* gas-phase ion-pair formation e⁻ + GaMe2(CH2tBu) → GaMe(CH2tBu)⁺ + CH3⁻ + e⁻: ωB97M-V//ωB97X-D3(BJ) (remark: not checked against measurements) thermodynamic threshold energy at 0 K 8.75 eV
* CH3O adsorbed on Mo(321), surface cell area 1.11 nm²: optB88-vdW//rev-vdW-DF2 (remark: a forced packing, past saturation) mean formation energy per adsorbate at 12.6 per nm², referenced to CH4(g), H2O(g) and H2(g) 0.16 eV
* RhAl [Pm-3m], Rh vacancy: DFT-r2SCAN (remark: this method missed its lab check on diffusion in compounds) migration energy 3.57 eV, Ea of diffusion including the defect formation energy, stoichiometric compound at 300 °C 4.42 eV
* gaseous PtI2, name: platinum diiodide: ωB97M-V//ωB97X-D3(BJ) energy change of the anion on relaxation from the neutral geometry -0.15 eV